DFT results

We ran r2SCAN+U on Ca₄Mn₂O₇ (Cmce) and found that its ⟨V_Bader⟩(Ca) is 11.8 Å³, its ⟨V_Bader⟩(Mn) is 8.7 Å³ and its ⟨V_Bader⟩(O) is 13.9 Å³.

We ran r2SCAN+rVV10 on EuI₄Pb (P2/m) and found that its hole effective mass parallel to the layers is 20 m0, its valence-band density-of-states effective mass is 17 m0, its valence band effective density of states Nv at 300 K is 1.8e+21 cm^-3, its E(VB) − E(VB−1) in the spin channel of the valence-band maximum is 0.00 eV and its E_VBM − E_VBM(opposite spin) is 2.38 eV.

When F₅K₄Mg (I4/m) is calculated with DFT-HSE06, the calculated band gap is 0.00 eV.

We ran r2SCAN+rVV10 on Br₄DyGdH₂ (P6̄m2) and found that its ΔHf is -1.75 eV per atom.

When Sn5BiSb4 (I4/mmm) is calculated with r2SCAN+rVV10, the average net Bader charge per Sn atom is 0.33 e, the average net Bader charge per Bi atom is -0.18 e and the average net Bader charge per Sb atom is -0.37 e.

We ran DFT-r2SCAN on GaNb₅Sb₂ (I4/mcm) and found that its plasma frequency is 3.19 eV, its √⟨v_F²⟩ is 3.97 ×10⁵ m/s, its product of resistivity and mean free path is 20.5 ×10⁻¹⁶ Ω m², its lowest plasma frequency ωp is 2.95 eV, its Drude plasma energy (maximum over directions) is 3.62 eV and its ρ0λ along the best axis is 16.7 ×10⁻¹⁶ Ω m².

When Sr2ZnAs2 (Ibam) is calculated with r2SCAN+rVV10, the Vzz at the Sr nucleus is -2.33 ×10²¹ V/m², the EFG asymmetry (Sr) is 0.61, the size of the Sr NMR quadrupolar coupling CQ is 17.2 MHz, the position of the highest-frequency peak in the strontium NQR spectrum is 2.78 MHz, the Vzz at the Zn nucleus is 0.53 ×10²¹ V/m² and the EFG asymmetry (Zn) is 0.11.

When Bi4MnTe7 (C2/m) is calculated with r2SCAN+rVV10, the elastic constant C44 is 8.3 GPa, the elastic constant C55 is 16.5 GPa, the elastic constant C66 is 30.8 GPa, the elastic constant C15 is 0.8 GPa, the elastic constant C25 is 1.0 GPa and the elastic constant C35 is 2.9 GPa.

When Na₂O₈P₂V (P4bm) is calculated with r2SCAN+U, the hole effective mass in the ab plane is 4.3 m0.

We ran r2SCAN+rVV10 on As₂Br₉Tl₃ (Cm) and found that its mass per unit volume is 5.66 g/cm³.

We ran DFT-r2SCAN on AgFeLa₄ (C2/c) and found that its shortest La–Fe bond length is 2.90 Å and its shortest La–Ag bond length is 3.23 Å.

We ran DFT-r2SCAN on B₂Mg₂NbRh₅ (P4/mbm) and found that its optical reflectivity R at 450 nm is 52 %, its optical reflectivity R at 550 nm is 48 %, its optical reflectivity R at 633 nm is 48 % and its optical reflectivity R at 650 nm is 49 %.

When BiCeO₂Pu (I4mm) is calculated with DFT-r2SCAN, the magnetization M is 1.15 μB/atom.

We ran r2SCAN+U on F₆MnSnV (P3̄1c) and found that its valence band effective density of states Nv at 300 K is 1.3e+21 cm^-3, its E(VB) − E(VB−1) in the spin channel of the valence-band maximum is 0.00 eV and its E_VBM − E_VBM(opposite spin) is 1.60 eV.

We ran r2SCAN+rVV10 on AsPd₂Sr₂ (C2/m) and found that its ε′(633 nm) is 3.8 and its ε″(633 nm) is 10.

When AgLa₄Pd (P4/mcc) is calculated with DFT-r2SCAN, the ⟨V_Bader⟩(La) is 31.3 Å³, the ⟨V_Bader⟩(Pd) is 28.1 Å³ and the ⟨V_Bader⟩(Ag) is 30.1 Å³.